{"compound": "Ba₇Ga₄As₉", "space_group": "No. 59", "system": "Si_As defect (site 5 of 5), sublattice concentration 1/18", "method": "DFT (PBEsol)", "remark": "doubtful", "density of states within about 0.4 eV of the Fermi level [states/eV per atom]": 0.166}
{"compound": "Na₂Ti₂Sb₂O", "space_group": "No. 139", "system": "Sbᵢ[0] defect, 35 atoms/cell", "method": "DFT (PBE)", "density of states within about 0.4 eV of the Fermi level [states/eV per atom]": 0.447}
{"compound": "AlBSb₂", "space_group": "No. 160", "system": "V_Al[0] defect, 28 atoms/cell", "method": "r2SCAN+D4", "density of states within about 0.4 eV of the Fermi level [states/eV per atom]": 0.189}
{"compound": "Sn₂Pb₂SiGe₅", "space_group": "No. 5", "method": "WC", "density of states within about 0.4 eV of the Fermi level [states/eV per atom]": 0.092}
{"compound": "BaTiGe", "space_group": "P4/nmm", "system": "In substituting for Ge, under -1.6% of biaxial strain in the (001) plane, 25% In", "method": "DFT (PBE)", "density of states within about 0.4 eV of the Fermi level [states/eV per atom]": 1.329}
{"compound": "HfZr4TaNbN7", "space_group": "Cm", "method": "TPSS", "density of states within about 0.4 eV of the Fermi level [states/eV per atom]": 0.332}
{"compound": "PbGe", "space_group": "F-43m", "method": "r2SCAN meta-GGA", "density of states within about 0.4 eV of the Fermi level [states/eV per atom]": 0.145}
{"compound": "NiCuAlIn", "space_group": "No. 139", "method": "DFT-LDA", "density of states within about 0.4 eV of the Fermi level [states/eV per atom]": 0.261}
{"compound": "TaNbCN", "space_group": "No. 160", "system": "V_C[0] defect, 28 atoms/cell", "method": "vdW-DF", "density of states within about 0.4 eV of the Fermi level [states/eV per atom]": 0.340}
{"compound": "Ta₂VC₃", "space_group": "No. 139", "system": "Va_V[0] defect, 30 atoms/cell", "method": "r2SCAN meta-GGA", "density of states within about 0.4 eV of the Fermi level [states/eV per atom]": 0.270}
{"compound": "γ-TiAl", "space_group": "No. 123", "method": "DFT (PBEsol)", "density of states within about 0.4 eV of the Fermi level [states/eV per atom]": 0.878, "Drude plasma energy (mean over directions) [eV]": 4.847, "Drude plasma energy (in the basal plane) [eV]": 5.029, "Drude plasma energy (along c) [eV]": 4.461, "resistivity times mean free path, ρλ (mean over directions) [10⁻¹⁶ Ω m²]": 8.782, "resistivity times mean free path, ρλ (in the basal plane) [10⁻¹⁶ Ω m²]": 8.097}
{"compound": "WSiC₂", "space_group": "No. 186", "system": "Bi_Si defect, x_Bi = 5.56%", "method": "DFT-LDA", "density of states within about 0.4 eV of the Fermi level [states/eV per atom]": 0.383}
{"compound": "rhombohedral Sb", "space_group": "R-3m", "system": "Sn substituting for Sb, 1 in 32", "method": "rSCAN", "remark": "doubtful", "density of states within about 0.4 eV of the Fermi level [states/eV per atom]": 0.154}
{"compound": "Ru₂PS₂Br", "space_group": "No. 4", "system": "Te_Br defect, sublattice concentration 1/4", "method": "DFT-LDA", "remark": "doubtful", "density of states within about 0.4 eV of the Fermi level [states/eV per atom]": 0.275}
{"compound": "TaWMo₂", "space_group": "No. 10", "system": "Zr_Ta defect, x_Zr = 25%", "method": "DFT (PBEsol)", "density of states within about 0.4 eV of the Fermi level [states/eV per atom]": 0.509}
{"compound": "Ta₃CN₂", "space_group": "No. 187", "system": "V_C[0] defect, 24 atoms/cell", "method": "DFT (PBE)", "density of states within about 0.4 eV of the Fermi level [states/eV per atom]": 0.304}
{"compound": "Ta₃Mn₃Sb₂", "space_group": "No. 25", "method": "r2SCAN meta-GGA", "density of states within about 0.4 eV of the Fermi level [states/eV per atom]": 0.786, "spin polarisation near the Fermi level [%]": 2.28, "largest spin moment on one atom [μB]": 3.224}
{"compound": "WVO₄", "space_group": "No. 31", "method": "DFT (PBE)", "density of states within about 0.4 eV of the Fermi level [states/eV per atom]": 0.442, "spin polarisation near the Fermi level [%]": 37.51, "largest spin moment on one atom [μB]": 1.203}
{"compound": "W₃Mo₂N₅", "space_group": "No. 8", "method": "DFT (PBEsol)", "density of states within about 0.4 eV of the Fermi level [states/eV per atom]": 0.521}
{"compound": "PtNiCuAl₂", "space_group": "No. 156", "system": "V_Pt[0] defect, 30 atoms/cell", "method": "AM05", "density of states within about 0.4 eV of the Fermi level [states/eV per atom]": 0.451}
{"compound": "MgCuAl2", "space_group": "Cmcm", "system": "neutral Mg-on-Cu antisite, 32-atom cell", "method": "DFT (PBEsol)", "density of states within about 0.4 eV of the Fermi level [states/eV per atom]": 0.270}
{"compound": "La₂Pd₃IrGe₄", "space_group": "No. 99", "system": "Zn_Ge defect (next to 2 Ir and 2 Pd), x_Zn = 25%", "method": "DFT (PBE)", "density of states within about 0.4 eV of the Fermi level [states/eV per atom]": 0.635}
{"compound": "Pt₇PdGeSi₇", "space_group": "No. 6", "method": "r2SCAN meta-GGA", "density of states within about 0.4 eV of the Fermi level [states/eV per atom]": 0.237}
{"compound": "GeSi₃C₃Sn", "space_group": "No. 156", "method": "GFN1-xTB (tight binding)", "density of states within about 0.4 eV of the Fermi level [states/eV per atom]": 0.091}
{"compound": "Co₉S₈", "space_group": "No. 139", "method": "r2SCAN+rVV10", "density of states within about 0.4 eV of the Fermi level [states/eV per atom]": 0.433}
{"compound": "La₃In₄Ga", "space_group": "No. 140", "method": "revPBE", "density of states within about 0.4 eV of the Fermi level [states/eV per atom]": 0.692}
{"compound": "β-LiAl", "space_group": "No. 227", "method": "PW91", "density of states within about 0.4 eV of the Fermi level [states/eV per atom]": 0.182}
{"compound": "NbW₃Se₈", "space_group": "No. 25", "system": "V_Se[0] defect (site 4 of 4), 24 atoms/cell", "method": "PBE+D3(BJ)", "remark": "doubtful: the average over energy may be far from the value at the Fermi level itself, and can even change the other way", "density of states within about 0.4 eV of the Fermi level [states/eV per atom]": 0.198}
{"compound": "MgCu2-type HfMo₂", "method": "DFT (PBE)", "density of states within about 0.4 eV of the Fermi level [states/eV per atom]": 0.561}
{"compound": "InAlNSb", "space_group": "No. 160", "system": "Ge_Sb defect, sublattice concentration 1/7", "method": "r2SCAN meta-GGA", "remark": "doubtful", "density of states within about 0.4 eV of the Fermi level [states/eV per atom]": 0.202}
{"compound": "HfZrSi₄", "space_group": "No. 51", "method": "vdW-DF-C09", "density of states within about 0.4 eV of the Fermi level [states/eV per atom]": 0.248}
{"compound": "Ta₂VCo₆Ni₃", "space_group": "No. 160", "method": "WC", "density of states within about 0.4 eV of the Fermi level [states/eV per atom]": 0.865, "spin polarisation near the Fermi level [%]": -11.38, "largest spin moment on one atom [μB]": 0.272}